Relaxed structures from a DFT study of interstitial C near the interface of SiO2 on the polar faces of 4H-SiC (model 3)

They can include metastable forms and reference structures, such as a clean host or a free molecule. Learned potentials proposed many of the starting structures, and made any amorphous part.

A periodic cell (C92H8O62Si119, charge +1, net moment 1 μB), relaxed in r2SCAN:
281
Lattice="11.0972 0 0 -0.4268 11.089 0 -0.2774 0.1456 26.3739" pbc="T T T"
C 4.124 4.479 0.602
C 3.299 7.455 0.571
C 0.02 0.058 0.696
C 8.021 0.78 0.66
C 5.04 1.506 0.745
C 1.939 2.203 0.715
C 10.124 3.017 0.723
C 7.136 3.761 0.676
C 1.161 5.219 0.73
C 5.514 9.629 0.706
C 9.309 5.968 0.776
C 6.319 6.695 0.756
C 0.361 8.187 0.756
C 8.523 8.974 0.79
C 2.563 10.397 0.988
Si 3.722 2.75 1.232
Si 9.742 1.28 1.278
Si 6.749 2.034 1.329
Si 0.716 3.512 1.342
Si 8.847 4.251 1.319
Si 5.852 4.973 1.307
Si 2.874 5.719 1.266
Si 8.036 7.196 1.332
Si 5.028 7.92 1.314
Si -0.094 6.457 1.352
Si 2.066 8.614 1.358
Si 10.23 9.435 1.379
Si 7.193 10.171 1.369
Si 4.305 10.888 1.442
Si 1.632 0.546 1.531
C 9.74 1.274 3.186
C 6.747 2.022 3.209
C 3.725 2.755 3.155
C 0.754 3.5 3.221
C 8.864 4.241 3.208
C 5.865 4.975 3.192
C 2.894 5.726 3.171
C -0.084 6.464 3.232
C 8.027 7.216 3.216
C 5.021 7.933 3.202
C 2.062 8.671 3.238
C 7.185 10.159 3.239
C 1.637 0.534 3.337
C 10.194 9.429 3.252
C 4.224 10.893 3.288
Si 8.454 2.517 3.843
Si 5.447 3.253 3.824
Si 2.466 4 3.829
Si 7.584 5.476 3.837
Si 4.593 6.208 3.838
Si 6.348 0.304 3.895
Si 3.356 1.048 3.891
Si 0.328 1.788 3.885
Si 10.573 4.741 3.858
Si 1.622 6.941 3.865
Si 9.737 7.697 3.868
Si 6.738 8.428 3.853
Si 3.766 9.159 3.885
Si 0.782 9.887 3.922
Si 8.896 10.648 3.869
C 8.452 2.513 5.733
C 5.451 3.252 5.718
C 2.471 4 5.726
C 10.583 4.741 5.745
C 7.587 5.475 5.729
C 4.596 6.213 5.728
C 6.732 8.427 5.741
C 6.326 0.295 5.766
C 3.333 1.044 5.766
C 0.336 1.781 5.763
C 1.622 6.953 5.752
C 9.73 7.696 5.756
C 3.751 9.167 5.764
C 0.775 9.902 5.795
C 8.884 10.645 5.755
Si 1.62 0.551 6.405
Si 9.727 1.282 6.381
Si 6.739 2.026 6.364
Si 3.749 2.773 6.373
Si 0.767 3.512 6.381
Si 8.875 4.245 6.36
Si 5.875 4.982 6.354
Si 2.896 5.72 6.377
Si -0.086 6.466 6.387
Si 8.019 7.199 6.37
Si 5.026 7.931 6.381
Si 2.049 8.669 6.412
Si 10.157 9.414 6.409
Si 7.175 10.144 6.384
Si 4.184 10.893 6.39
C 6.73 2.022 8.237
C 3.74 2.772 8.249
C 8.879 4.248 8.236
C 5.87 4.985 8.235
C 8.022 7.202 8.249
C 1.611 0.553 8.292
C 9.726 1.279 8.253
C 0.767 3.511 8.266
C 2.888 5.724 8.263
C -0.084 6.475 8.273
C 5.018 7.931 8.261
C 2.04 8.674 8.294
C 10.154 9.418 8.295
C 7.168 10.138 8.262
C 4.17 10.892 8.264
Si 7.162 3.755 8.843
Si 10.995 0.056 8.933
Si 8.017 0.782 8.868
Si 5.01 1.538 8.877
Si 2.046 2.282 8.921
Si 10.153 3.003 8.877
Si 4.158 4.489 8.892
Si 1.185 5.238 8.914
Si 9.306 5.979 8.885
Si 6.316 6.711 8.875
Si 3.312 7.438 8.926
Si 0.335 8.195 8.949
Si 8.452 8.913 8.926
Si 5.452 9.656 8.889
Si 2.463 10.402 8.919
C 8.005 0.771 10.736
C 7.162 3.757 10.702
C 6.319 6.716 10.749
C -0.114 0.065 10.84
C 4.995 1.537 10.756
C 2.045 2.29 10.825
C 10.149 2.994 10.753
C 4.146 4.491 10.783
C 1.176 5.243 10.811
C 9.319 5.984 10.768
C 3.299 7.435 10.831
C 8.457 8.905 10.835
C 5.444 9.651 10.769
C 2.454 10.407 10.808
C 0.336 8.21 10.865
Si 6.723 2.024 11.289
Si 8.88 4.247 11.316
Si 5.874 4.987 11.316
Si 1.606 0.561 11.443
Si 9.668 1.294 11.432
Si 0.74 3.517 11.416
Si 8.024 7.16 11.445
Si 5.023 7.921 11.396
Si 7.156 10.138 11.391
Si 4.169 10.892 11.391
Si 3.761 2.781 11.473
Si 2.871 5.705 11.479
Si -0.087 6.479 11.469
Si 2.049 8.699 11.495
Si 10.149 9.439 11.521
C 6.713 2.003 13.097
C 8.901 4.259 13.135
C 5.852 4.993 13.131
C 1.602 0.595 13.323
C 0.707 3.525 13.294
C 5.024 7.889 13.267
C 7.136 10.114 13.262
C 4.182 10.888 13.268
C 9.611 1.305 13.354
C 2.86 5.685 13.438
C -0.067 6.492 13.386
C 8.024 7.116 13.371
C 2.075 8.729 13.427
C 3.789 2.787 13.452
C 10.149 9.466 13.481
Si 6.314 0.336 13.764
Si 0.236 1.802 13.847
Si 3.356 1.029 13.921
Si 8.281 2.659 13.866
Si 5.644 3.305 13.898
Si 10.508 4.764 13.889
Si 7.533 5.271 13.89
Si 4.627 6.148 13.868
Si 6.735 8.358 13.852
Si 2.385 3.922 14.046
Si 1.644 7.005 14.038
Si 9.711 7.689 14.024
Si 3.847 9.169 13.964
Si 8.772 10.669 14.003
Si 0.799 10 14.069
C 7.16 3.734 15.116
O 6.41 0.542 15.379
O 3.415 0.842 15.544
O 0.087 1.879 15.46
O 10.194 4.824 15.518
O 4.837 5.955 15.481
H 9.7 7.657 15.506
O 6.689 8.261 15.479
O 4.21 9.156 15.597
O 8.439 10.695 15.636
O 2.047 3.649 15.68
O 1.756 7.216 15.675
O 0.994 10.251 15.714
H 7.165 3.73 16.201
Si 7.08 11.11 16.442
Si 1.011 2.659 16.527
Si 5.529 8.758 16.498
Si 2.382 0.171 16.593
Si 10.491 4.884 17.104
Si 4.673 6.068 17.075
Si 1.831 6.77 17.229
O 1.701 1.455 17.341
O 6.284 9.961 17.286
O 7.842 1.244 17.423
O 0.005 3.443 17.522
O 0.543 5.904 17.497
O 3.139 5.879 17.488
O 5.172 7.553 17.515
O 5.47 4.889 17.812
O 2.69 10.516 17.811
O 9.29 5.475 18.026
O 1.802 7.856 18.43
Si 7.524 1.693 18.915
O 6.959 3.197 19.012
Si 5.655 4.125 19.216
Si 9.598 6.251 19.443
O 10.476 7.633 19.443
Si 2.539 10.526 19.421
O 6.471 0.687 19.65
O 4.391 3.198 19.63
O 8.932 1.662 19.712
Si 0.878 8.209 19.724
O 3.8 9.628 19.925
O 1.122 9.82 19.853
O 3.003 0.939 20.045
O 8.149 6.642 20.027
O 10.406 5.152 20.345
O 5.923 5.225 20.372
O 5.864 7.885 20.499
Si 3.781 2.18 20.742
Si 6.736 6.557 20.792
Si 4.756 8.941 21.029
O 1.333 7.606 21.179
Si 6.219 0.613 21.261
Si 8.979 1.706 21.31
O 4.959 1.536 21.652
O 5.559 10.172 21.743
O 2.856 3.024 21.761
O 9.433 3.147 21.832
Si 10.335 4.481 21.807
O 9.977 0.568 21.865
O 7.529 1.294 21.934
O 3.799 8.12 22.037
O 2.791 5.68 22.1
Si 2.46 7.257 22.283
O 7.063 6.419 22.383
O 0.662 4.163 22.476
Si 2.265 4.243 22.627
O 9.587 5.536 22.752
O 8.606 9.56 23.182
Si 9.286 11.013 23.302
Si 8.216 5.987 23.417
O 2.024 7.563 23.867
O -0.368 11.07 24.019
O 2.675 4.157 24.215
O 8.672 7.242 24.319
O 8.887 0.782 24.38
Si 8.046 8.694 24.427
O 7.717 4.91 24.488
O 5.244 4.05 24.613
O 6.456 8.583 24.603
O 4.01 9.003 24.646
O 7.105 2.42 24.669
O 4.106 6.335 24.738
O 5.869 11.089 24.685
Si 3.204 7.646 25.029
C 1.812 11.038 25.048
Si 3.899 4.765 25.104
Si 7.509 0.976 25.186
Si 6.732 3.867 25.197
Si 5.374 9.639 25.221
Si 0.508 0.598 25.425
O 1.235 2.093 25.652
O 8.578 9.428 25.764
O 2.649 10.652 25.817
H 4.789 1.578 26.024
H 9.866 3.209 25.998
H 0.835 5.35 26.005
H 6.051 6.837 26.036
H 0.063 8.318 26.031
H 9.059 6.121 26.06

A periodic cell (C92H8O62Si119, charge +2), relaxed in r2SCAN:
281
Lattice="11.0972 0 0 -0.4268 11.089 0 -0.2774 0.1456 26.3739" pbc="T T T"
C 3.272 7.465 0.531
C 4.097 4.476 0.567
C 8.011 0.792 0.71
C 5.007 1.522 0.684
C 1.84 2.187 0.666
C 7.111 3.755 0.661
C 1.122 5.228 0.709
C 6.283 6.693 0.736
C 0.29 8.196 0.737
C 5.5 9.648 0.66
C 2.441 10.429 0.687
C 10.985 0.057 0.812
C 10.074 3.013 0.751
C 9.266 5.966 0.77
C 8.465 8.966 0.797
Si 3.665 2.75 1.179
Si 2.843 5.72 1.235
Si 6.708 2.047 1.326
Si 0.67 3.526 1.333
Si 8.804 4.256 1.338
Si 5.818 4.969 1.291
Si -0.139 6.457 1.343
Si 7.99 7.187 1.331
Si 4.998 7.924 1.288
Si 2.004 8.605 1.282
Si 4.271 10.901 1.332
Si 9.675 1.308 1.407
Si 10.155 9.415 1.421
Si 7.159 10.173 1.389
Si 1.532 0.564 1.5
C 3.676 2.751 3.109
C 2.86 5.727 3.139
C 6.7 2.022 3.196
C 0.715 3.499 3.207
C 8.822 4.242 3.215
C 5.829 4.973 3.172
C -0.124 6.463 3.218
C 7.987 7.214 3.209
C 4.987 7.936 3.171
C 2.022 8.682 3.165
C 7.142 10.159 3.24
C 4.154 10.885 3.185
C 1.595 0.524 3.297
C 9.689 1.287 3.255
C 10.141 9.419 3.27
Si 5.399 3.254 3.806
Si 2.429 4.001 3.809
Si 7.543 5.476 3.839
Si 4.557 6.208 3.817
Si 1.587 6.945 3.833
Si 6.699 8.423 3.85
Si 3.722 9.156 3.84
Si 6.29 0.301 3.862
Si 3.308 1.046 3.852
Si 0.297 1.791 3.893
Si 8.4 2.528 3.872
Si 10.536 4.741 3.858
Si 9.695 7.685 3.877
Si 0.743 9.881 3.905
Si 8.85 10.643 3.896
C 6.279 0.289 5.733
C 3.301 1.038 5.73
C 8.41 2.513 5.743
C 5.412 3.249 5.697
C 2.44 3.997 5.703
C 10.551 4.735 5.738
C 7.552 5.472 5.722
C 4.564 6.212 5.704
C 1.591 6.954 5.722
C 6.698 8.422 5.729
C 3.715 9.167 5.723
C 0.309 1.776 5.758
C 9.696 7.688 5.753
C 0.743 9.897 5.774
C 8.847 10.639 5.764
Si 5.84 4.979 6.344
Si 1.593 0.543 6.396
Si 9.695 1.28 6.384
Si 6.696 2.02 6.356
Si 3.715 2.767 6.357
Si 0.74 3.509 6.377
Si 8.841 4.245 6.364
Si 2.866 5.719 6.36
Si -0.114 6.462 6.38
Si 7.985 7.194 6.37
Si 4.991 7.929 6.364
Si 2.02 8.666 6.395
Si 10.126 9.406 6.407
Si 7.133 10.139 6.378
Si 4.145 10.888 6.371
C 9.701 1.274 8.248
C 6.7 2.012 8.224
C 3.713 2.762 8.23
C 8.854 4.244 8.231
C 5.843 4.977 8.22
C 2.863 5.717 8.244
C 7.996 7.196 8.242
C 4.99 7.926 8.243
C 4.142 10.884 8.244
C 1.588 0.543 8.279
C 0.744 3.504 8.256
C -0.105 6.468 8.262
C 2.017 8.667 8.276
C 10.131 9.411 8.287
C 7.138 10.133 8.25
Si 7.137 3.747 8.835
Si 10.973 0.049 8.928
Si 7.991 0.776 8.862
Si 4.983 1.528 8.868
Si 2.022 2.273 8.913
Si 10.13 2.997 8.874
Si 4.133 4.481 8.88
Si 1.163 5.231 8.907
Si 9.283 5.974 8.881
Si 6.289 6.705 8.865
Si 3.288 7.43 8.915
Si 0.314 8.188 8.942
Si 8.427 8.908 8.92
Si 5.425 9.649 8.881
Si 2.44 10.392 8.912
C 7.988 0.762 10.727
C 4.977 1.525 10.746
C 10.133 2.984 10.747
C 7.146 3.746 10.692
C 6.301 6.706 10.737
C 2.028 2.278 10.815
C 4.129 4.48 10.768
C 1.161 5.232 10.802
C 9.303 5.975 10.759
C 3.282 7.424 10.82
C 8.441 8.897 10.826
C 5.426 9.641 10.76
C 2.439 10.396 10.8
C 10.541 11.145 10.832
C 0.322 8.201 10.856
Si 6.706 2.013 11.283
Si 8.865 4.238 11.311
Si 5.858 4.976 11.305
Si 1.591 0.549 11.438
Si 9.652 1.284 11.427
Si 0.725 3.506 11.411
Si 8.008 7.151 11.436
Si 5.007 7.909 11.39
Si 7.139 10.129 11.386
Si 4.155 10.881 11.39
Si 3.745 2.77 11.464
Si 2.857 5.692 11.472
Si -0.1 6.47 11.463
Si 2.035 8.687 11.491
Si 10.136 9.428 11.515
C 6.703 1.99 13.09
C 8.895 4.248 13.131
C 5.845 4.979 13.118
C 1.595 0.581 13.318
C 9.601 1.292 13.35
C 0.698 3.51 13.288
C 5.015 7.874 13.261
C 7.127 10.104 13.257
C 4.178 10.875 13.271
C 3.78 2.775 13.439
C 2.855 5.668 13.428
C -0.073 6.48 13.379
C 8.015 7.104 13.359
C 2.069 8.713 13.424
C 10.144 9.453 13.474
Si 6.311 0.327 13.772
Si 0.229 1.787 13.843
Si 6.727 8.346 13.844
Si 3.35 1.018 13.915
Si 8.271 2.647 13.859
Si 5.635 3.294 13.888
Si 10.504 4.753 13.885
Si 7.524 5.259 13.88
Si 4.623 6.13 13.863
Si 2.378 3.906 14.039
Si 1.642 6.986 14.031
Si 9.704 7.676 14.016
Si 3.842 9.153 13.964
Si 8.767 10.652 13.996
Si 0.798 9.985 14.069
C 7.151 3.722 15.106
O 6.439 0.547 15.389
O 3.418 0.843 15.538
O 0.087 1.853 15.457
O 10.211 4.821 15.518
O 4.853 5.922 15.474
H 9.691 7.643 15.498
O 6.69 8.247 15.469
O 4.21 9.134 15.598
O 8.448 10.659 15.63
O 2.044 3.626 15.673
O 1.779 7.172 15.669
O 1.017 10.231 15.716
H 7.159 3.717 16.192
Si 7.1 11.082 16.448
Si 1.014 2.631 16.523
Si 5.533 8.734 16.495
Si 2.402 0.157 16.593
Si 10.522 4.869 17.101
Si 4.717 6.024 17.072
Si 1.88 6.727 17.22
O 1.705 1.431 17.344
O 6.282 9.941 17.284
O 7.917 1.178 17.462
O 0.007 3.416 17.518
O 3.183 5.829 17.49
O 0.591 5.866 17.515
O 5.199 7.517 17.509
O 5.539 4.851 17.807
O 2.745 10.525 17.809
O 9.333 5.471 18.035
O 1.868 7.838 18.403
Si 7.638 1.643 18.954
O 7.086 3.157 19.032
Si 5.772 4.088 19.206
Si 9.66 6.261 19.434
O 10.549 7.634 19.43
Si 2.628 10.51 19.418
O 4.524 3.152 19.649
O 6.596 0.652 19.724
Si 0.955 8.198 19.698
O 9.044 1.563 19.776
O 3.88 9.59 19.908
O 1.208 9.807 19.854
O 8.223 6.688 20.015
O 3.146 0.9 20.093
O 6.036 5.199 20.354
O 10.431 5.165 20.377
O 5.925 7.866 20.49
Si 3.924 2.148 20.774
Si 6.813 6.55 20.767
Si 4.817 8.912 21.026
O 1.403 7.583 21.152
Si 6.345 0.562 21.327
Si 9.111 1.654 21.369
O 5.123 1.545 21.705
O 2.975 2.993 21.774
O 9.458 3.137 21.844
Si 10.384 4.461 21.818
O 5.605 10.129 21.786
O 10.24 0.653 22.009
O 7.715 1.12 22.036
O 3.867 8.089 22.042
O 2.845 5.65 22.088
Si 2.521 7.23 22.256
O 0.727 4.099 22.431
O 7.149 6.416 22.36
Si 2.328 4.205 22.601
O 9.662 5.477 22.834
O 8.638 9.694 23.253
Si 8.278 5.998 23.416
Si 9.591 10.965 23.367
O 2.08 7.551 23.838
O 2.711 4.138 24.202
O -0.133 10.861 24.247
O 8.75 7.298 24.262
Si 8.058 8.712 24.416
O 7.697 4.987 24.517
O 6.464 8.544 24.538
O 5.277 3.96 24.615
O 2.995 0.174 24.71
O 9.367 0.883 24.654
O 7.366 2.439 24.659
O 4.163 6.33 24.724
O 4.019 9.066 24.692
O 6.161 11.056 24.665
Si 3.245 7.648 24.998
Si 3.941 4.748 25.073
Si 6.784 3.853 25.182
Si 5.449 9.652 25.182
Si 7.702 1.003 25.258
Si -0.096 0.753 25.505
O 1.044 1.953 25.642
O 8.515 9.459 25.774
C 2.331 10.889 25.764
H 4.794 1.638 25.961
H 9.781 3.204 26.028
H 0.789 5.356 25.984
H 6.033 6.828 26.017
H -0.041 8.342 26.013
H 9.012 6.105 26.055

A periodic cell (C92H8O62Si119, charge +1, net moment 1 μB), relaxed in r2SCAN:
281
Lattice="11.0972 0 0 -0.4268 11.089 0 -0.2774 0.1456 26.3739" pbc="T T T"
C 4.109 4.479 0.595
C 3.276 7.465 0.56
C 8.019 0.783 0.661
C 5.026 1.52 0.703
C 1.927 2.191 0.743
C 10.113 3.011 0.725
C 7.124 3.756 0.664
C 1.145 5.216 0.727
C 6.302 6.696 0.741
C 0.322 8.179 0.749
C 5.509 9.634 0.667
C -0.006 0.05 0.756
C 9.289 5.962 0.77
C 8.501 8.969 0.794
C 2.482 10.437 0.782
Si 3.71 2.751 1.231
Si 9.727 1.279 1.296
Si 6.735 2.03 1.312
Si 0.7 3.511 1.345
Si 8.832 4.244 1.314
Si 5.839 4.971 1.293
Si 2.858 5.723 1.257
Si -0.116 6.451 1.347
Si 8.017 7.191 1.327
Si 5.011 7.925 1.291
Si 2.024 8.638 1.311
Si 4.259 10.887 1.323
Si 10.203 9.424 1.4
Si 7.176 10.176 1.36
Si 1.601 0.543 1.587
C 9.72 1.273 3.198
C 6.725 2.018 3.193
C 3.711 2.753 3.15
C 0.738 3.497 3.222
C 8.847 4.236 3.204
C 5.85 4.973 3.18
C 2.878 5.725 3.161
C -0.103 6.46 3.227
C 8.009 7.211 3.21
C 5.005 7.933 3.181
C 2.039 8.678 3.199
C 7.164 10.156 3.227
C 4.18 10.885 3.203
C 10.171 9.421 3.264
C 1.615 0.532 3.369
Si 8.432 2.513 3.84
Si 5.431 3.252 3.814
Si 2.451 3.999 3.824
Si 7.567 5.471 3.83
Si 4.578 6.208 3.823
Si 1.606 6.944 3.845
Si 6.719 8.424 3.841
Si 3.743 9.16 3.848
Si 6.312 0.297 3.855
Si 3.342 1.044 3.878
Si 0.307 1.789 3.896
Si 10.556 4.737 3.855
Si 9.717 7.688 3.869
Si 0.762 9.878 3.925
Si 8.873 10.645 3.87
C 6.3 0.288 5.736
C 8.434 2.508 5.729
C 5.436 3.249 5.708
C 2.457 3.995 5.72
C 10.568 4.736 5.742
C 7.572 5.47 5.721
C 4.582 6.21 5.715
C 1.608 6.952 5.737
C 6.716 8.421 5.729
C 3.733 9.166 5.737
C 3.323 1.038 5.755
C 0.32 1.778 5.768
C 9.714 7.689 5.754
C 0.759 9.894 5.794
C 8.866 10.64 5.753
Si 5.86 4.978 6.345
Si 1.607 0.545 6.399
Si 9.71 1.278 6.38
Si 6.72 2.018 6.35
Si 3.736 2.768 6.364
Si 0.753 3.508 6.379
Si 8.859 4.24 6.355
Si 2.882 5.718 6.366
Si -0.099 6.462 6.38
Si 8.002 7.194 6.364
Si 5.009 7.928 6.365
Si 2.037 8.664 6.402
Si 10.14 9.407 6.405
Si 7.154 10.14 6.37
Si 4.167 10.886 6.377
C 9.713 1.273 8.249
C 6.716 2.012 8.225
C 3.728 2.764 8.241
C 8.867 4.242 8.23
C 5.858 4.978 8.226
C 8.009 7.196 8.242
C 5.005 7.926 8.248
C 1.6 0.545 8.286
C 0.756 3.505 8.263
C 2.877 5.718 8.253
C -0.094 6.468 8.266
C 2.03 8.668 8.286
C 10.142 9.412 8.291
C 7.153 10.132 8.25
C 4.158 10.884 8.253
Si 7.151 3.747 8.834
Si 10.984 0.05 8.928
Si 8.004 0.775 8.861
Si 4.998 1.529 8.869
Si 2.035 2.275 8.915
Si 10.141 2.996 8.873
Si 4.147 4.482 8.883
Si 1.175 5.232 8.908
Si 9.295 5.973 8.878
Si 6.303 6.705 8.865
Si 3.302 7.431 8.918
Si 0.325 8.188 8.942
Si 8.439 8.907 8.918
Si 5.44 9.649 8.881
Si 2.453 10.394 8.913
C 7.996 0.762 10.729
C 4.987 1.527 10.749
C 10.142 2.985 10.748
C 7.154 3.747 10.694
C 6.311 6.707 10.741
C 2.038 2.281 10.82
C 4.138 4.482 10.774
C 1.169 5.234 10.805
C 9.311 5.976 10.761
C 3.292 7.426 10.825
C 8.449 8.897 10.827
C 5.436 9.642 10.762
C 2.447 10.398 10.803
C 10.549 11.146 10.835
C 0.329 8.202 10.859
Si 6.715 2.014 11.283
Si 8.873 4.239 11.31
Si 5.867 4.978 11.307
Si 1.599 0.552 11.438
Si 9.66 1.285 11.426
Si 0.732 3.508 11.411
Si 8.017 7.152 11.436
Si 5.016 7.911 11.39
Si 7.147 10.13 11.386
Si 4.163 10.883 11.388
Si 3.754 2.772 11.466
Si 2.865 5.695 11.474
Si -0.093 6.471 11.463
Si 2.042 8.69 11.491
Si 10.142 9.43 11.515
C 6.709 1.993 13.091
C 8.898 4.25 13.13
C 5.849 4.982 13.122
C 1.599 0.584 13.319
C 9.606 1.295 13.35
C 0.702 3.514 13.289
C 5.02 7.877 13.262
C 7.132 10.105 13.258
C 4.181 10.878 13.268
C 3.785 2.777 13.444
C 2.858 5.672 13.432
C -0.07 6.482 13.382
C 8.02 7.106 13.362
C 2.073 8.717 13.424
C 10.146 9.456 13.476
Si 6.313 0.327 13.766
Si 0.233 1.791 13.842
Si 6.732 8.348 13.845
Si 3.353 1.019 13.916
Si 8.276 2.649 13.86
Si 5.641 3.296 13.89
Si 10.506 4.754 13.886
Si 7.529 5.261 13.882
Si 4.625 6.134 13.865
Si 2.382 3.91 14.041
Si 1.643 6.992 14.035
Si 9.708 7.679 14.017
Si 3.846 9.157 13.962
Si 8.769 10.657 13.998
Si 0.799 9.989 14.067
C 7.157 3.724 15.109
O 6.424 0.541 15.382
O 3.416 0.837 15.538
O 0.086 1.861 15.455
O 10.201 4.817 15.516
O 4.846 5.93 15.476
H 9.694 7.647 15.5
O 6.691 8.247 15.471
O 4.211 9.139 15.594
O 8.443 10.674 15.631
O 2.045 3.632 15.675
O 1.769 7.192 15.672
O 1.005 10.237 15.712
H 7.162 3.718 16.194
Si 7.089 11.093 16.445
Si 1.011 2.64 16.523
Si 5.533 8.739 16.494
Si 2.392 0.159 16.592
Si 10.504 4.871 17.101
Si 4.697 6.037 17.073
Si 1.856 6.745 17.226
O 1.702 1.438 17.339
O 6.284 9.944 17.281
O 7.875 1.206 17.444
O 0.003 3.423 17.517
O 3.162 5.85 17.487
O 0.569 5.876 17.499
O 5.188 7.527 17.508
O 5.505 4.86 17.809
O 2.715 10.515 17.808
O 9.31 5.469 18.026
O 1.83 7.838 18.42
Si 7.576 1.653 18.942
O 7.021 3.166 19.024
Si 5.712 4.095 19.214
Si 9.621 6.254 19.438
O 10.505 7.631 19.427
Si 2.574 10.514 19.419
O 4.451 3.168 19.636
O 6.516 0.658 19.68
O 8.981 1.582 19.749
Si 0.907 8.201 19.712
O 1.151 9.812 19.841
O 3.823 9.596 19.916
O 8.173 6.664 20.008
O 3.065 0.917 20.062
O 5.976 5.203 20.362
O 10.412 5.162 20.362
O 5.877 7.863 20.487
Si 3.844 2.159 20.759
Si 6.767 6.549 20.777
Si 4.771 8.913 21.028
O 1.354 7.6 21.168
Si 6.269 0.575 21.291
Si 9.039 1.665 21.349
O 5.031 1.533 21.672
O 2.909 3.009 21.763
O 9.404 3.151 21.811
Si 10.34 4.462 21.81
O 5.567 10.137 21.758
O 10.121 0.63 21.96
O 7.609 1.187 21.976
O 3.819 8.089 22.039
O 2.784 5.659 22.094
Si 2.471 7.239 22.278
O 0.675 4.104 22.445
O 7.104 6.42 22.365
Si 2.276 4.214 22.617
O 9.616 5.5 22.795
O 8.717 9.603 23.221
Si 8.238 5.991 23.419
Si 9.454 11.027 23.38
O 2.037 7.551 23.859
O -0.173 11.005 24.094
O 2.671 4.144 24.211
O 8.705 7.258 24.299
Si 8.08 8.71 24.413
O 9.044 0.796 24.463
O 7.683 4.951 24.499
O 6.482 8.59 24.545
O 7.204 2.431 24.649
O 5.239 4 24.617
O 4.112 6.321 24.737
O 4.019 9.003 24.678
O 5.971 11.084 24.659
O 2.703 11.132 24.809
Si 3.21 7.64 25.023
Si 3.9 4.747 25.096
Si 7.597 0.981 25.178
Si 6.74 3.855 25.185
Si 5.406 9.648 25.182
Si 0.57 0.524 25.535
O 1.256 2.033 25.703
O 8.572 9.426 25.775
C 2.024 10.893 25.76
H 4.778 1.633 25.979
H 9.859 3.187 26.001
H 0.815 5.344 26.002
H 6.046 6.835 26.02
H 0.004 8.32 26.025
H 9.04 6.116 26.055
